Computed values

According to r²SCAN, orthorhombic Ca₈Rh₃Pt₂ in Cmmm has a real part of the dielectric constant at a wavelength of 633 nm of -5.0 and an imaginary part of the relative permittivity at 633 nm of 14.
According to r²SCAN, hexagonal Sr₃AgAl₃Ge₂ in P-62m has a real part of the dielectric constant at a wavelength of 633 nm of 1.8 and an imaginary part of the relative permittivity at 633 nm of 29.
At the r²SCAN level, Ca2Pd4Ge3Si in P-4m2 shows a real part of the dielectric constant at a wavelength of 633 nm of -12 and an imaginary part of the relative permittivity at 633 nm of 11.
According to r²SCAN, tetragonal FeCoNi₂ in I4/mmm has a real part of the dielectric constant at a wavelength of 633 nm of -4.2 and an imaginary part of the relative permittivity at 633 nm of 31.
According to r²SCAN, Mg2Ir2Ge3 in C2/m has a real part of the dielectric constant at a wavelength of 633 nm of 1.5 and an imaginary part of the relative permittivity at 633 nm of 14.
At the r²SCAN level, tetragonal MgRhIn₄ in I4/mcm shows a real part of the dielectric constant at a wavelength of 633 nm of -2.0 and an imaginary part of the relative permittivity at 633 nm of 21.
At the r²SCAN level, HfGa3 in Pm-3m shows a real part of the dielectric constant at a wavelength of 633 nm of -9.7 and an imaginary part of the relative permittivity at 633 nm of 15.
According to r²SCAN, Zr2TiIr2 in Immm has a real part of the dielectric constant at a wavelength of 633 nm of 5.5 and an imaginary part of the relative permittivity at 633 nm of 22.
According to r²SCAN, Pd12PtZn3 in P4/mmm has a real part of the dielectric constant at a wavelength of 633 nm of -14 and an imaginary part of the relative permittivity at 633 nm of 17.
At the r²SCAN level, SrCu2GaSe4 in I-42m shows a real part of the dielectric constant at a wavelength of 633 nm of 7.2 and an imaginary part of the relative permittivity at 633 nm of 2.9.
At the r²SCAN level, tetragonal La₂Pd₃AgSb₄ in P-4m2 shows a real part of the dielectric constant at a wavelength of 633 nm of 3.9 and an imaginary part of the relative permittivity at 633 nm of 19.
At the r2SCAN+rVV10 level, orthorhombic BaRhSb₂ in Cmcm shows a real part of the dielectric constant at a wavelength of 633 nm of -0.11 and an imaginary part of the relative permittivity at 633 nm of 14.
At the r²SCAN level, hexagonal SrRh₆SiBi₃ in P-6m2 shows a real part of the dielectric constant at a wavelength of 633 nm of 2.4 and an imaginary part of the relative permittivity at 633 nm of 23.
At the r2SCAN+rVV10 level, tetragonal HgBi₂ in I4/mmm shows a real part of the dielectric constant at a wavelength of 633 nm of -17 and an imaginary part of the relative permittivity at 633 nm of 22.
At the r²SCAN level, trigonal SrYPt₂Ga₂ in P-3m1 shows a real part of the dielectric constant at a wavelength of 633 nm of -9.1 and an imaginary part of the relative permittivity at 633 nm of 11.
At the r2SCAN+rVV10 level, orthorhombic BaSn₂Bi in Cmcm shows a real part of the dielectric constant at a wavelength of 633 nm of -12 and an imaginary part of the relative permittivity at 633 nm of 21.
At the r²SCAN level, tetragonal Sr₂Pd₄InAs₃ in P-4m2 shows a real part of the dielectric constant at a wavelength of 633 nm of -6.7 and an imaginary part of the relative permittivity at 633 nm of 10.
According to r²SCAN, Heusler ScPd₂Al in Fm-3m has a real part of the dielectric constant at a wavelength of 633 nm of -5.6 and an imaginary part of the relative permittivity at 633 nm of 5.6.
According to r²SCAN, tetragonal Ti₅CoNi₄ in P4/mmm has a real part of the dielectric constant at a wavelength of 633 nm of 5.5 and an imaginary part of the relative permittivity at 633 nm of 11.
According to r²SCAN, rhombohedral Sc₂VCo₃ in R-3m has a real part of the dielectric constant at a wavelength of 633 nm of 3.2 and an imaginary part of the relative permittivity at 633 nm of 26.
According to r²SCAN, tetragonal LaCuAl₂Si in I4mm has a real part of the dielectric constant at a wavelength of 633 nm of 2.1 and an imaginary part of the relative permittivity at 633 nm of 20.
At the r²SCAN level, tetragonal NiIn₆ in P4/mmm shows a real part of the dielectric constant at a wavelength of 633 nm of -25 and an imaginary part of the relative permittivity at 633 nm of 23.
At the r²SCAN level, orthorhombic La₂Cd₃Sn₃ in Pmmm shows a real part of the dielectric constant at a wavelength of 633 nm of -15 and an imaginary part of the relative permittivity at 633 nm of 18.
According to r²SCAN, orthorhombic Mg₃Pd₃Au₂ in Pmmm has a real part of the dielectric constant at a wavelength of 633 nm of -11 and an imaginary part of the relative permittivity at 633 nm of 15.
According to r²SCAN, YAu2InGa in P4/nmm has a real part of the dielectric constant at a wavelength of 633 nm of -3.3 and an imaginary part of the relative permittivity at 633 nm of 14.
According to r²SCAN, tetragonal LaWN₃ in P4mm has a real part of the dielectric constant at a wavelength of 633 nm of 10 and an imaginary part of the relative permittivity at 633 nm of 2.9.
At the r²SCAN level, orthorhombic Cu₆Au₅Ga in Cmmm shows a real part of the dielectric constant at a wavelength of 633 nm of -12 and an imaginary part of the relative permittivity at 633 nm of 5.7.
According to r²SCAN, tetragonal Zr₂RhGa₂ in P4/mbm has a real part of the dielectric constant at a wavelength of 633 nm of 10 and an imaginary part of the relative permittivity at 633 nm of 20.
According to r²SCAN, orthorhombic CaPdSi in Imm2 has a real part of the dielectric constant at a wavelength of 633 nm of 5.0 and an imaginary part of the relative permittivity at 633 nm of 18.
According to r²SCAN, hexagonal Ti₆BSe₂ in P-62m has a real part of the dielectric constant at a wavelength of 633 nm of 0.09 and an imaginary part of the relative permittivity at 633 nm of 26.
At the r²SCAN level, Th2Hg in I4/mcm shows a real part of the dielectric constant at a wavelength of 633 nm of -20 and an imaginary part of the relative permittivity at 633 nm of 25.
According to r2SCAN+U+rVV10, monoclinic CuPtCl₅ in C2/c has a real part of the dielectric constant at a wavelength of 633 nm of 6.3 and an imaginary part of the relative permittivity at 633 nm of 5.3.